First-principles data

r2SCAN+U gives NiSn(SO4)2 [C2/m, No. 12] a V_zz at the S nucleus of -1.00 ×10²¹ V/m², an EFG asymmetry parameter η at the S site of 0.79, a magnitude of e²qQ/h at the S site of 1.68 MHz and a S NQR frequency ν_NQR (highest line) of 0.923 MHz.
r²SCAN predicts that LaCo2Ga9 [P6/mmm, No. 191] has a ρλ figure of merit along the worst transport axis of 44.0 ×10⁻¹⁶ Ω m².
r²SCAN predicts that Zr5Si2Bi [I4/mcm] has a CIELAB lightness L* of 73, a CIELAB a* of -1, a CIELAB b* (+ yellow, − blue) of 3 and a colour coordinate C* (CIELAB) of 3.
r²SCAN gives LaSeS [I4/mmm, No. 139] a La–S nearest-neighbor distance of 2.93 Å and a Se–Se nearest-neighbor distance of 2.93 Å.
r²SCAN predicts that CaLaRhGe2 [C2/m, No. 12] has an elastic stiffness constant C44 of 45.3 GPa, an elastic stiffness constant C55 of 42.3 GPa, an elastic stiffness constant C66 of 21.3 GPa, an elastic stiffness constant C15 of -2.8 GPa, an elastic stiffness constant C25 of -10.0 GPa and an elastic stiffness constant C35 of -15.6 GPa.
r2SCAN+rVV10 gives BaSr2CaSb2O [I4mm, No. 107] a bulk elastic modulus of 39 GPa.
r²SCAN gives LaFe8Si5 [I4/mcm, No. 140] a magnetization of 1.16 T and a spin polarisation at the Fermi level of -48 %.
r2SCAN+rVV10 gives Cs2TcBr5Cl [I4mm, No. 107] a theoretical E_g of 1.9 eV.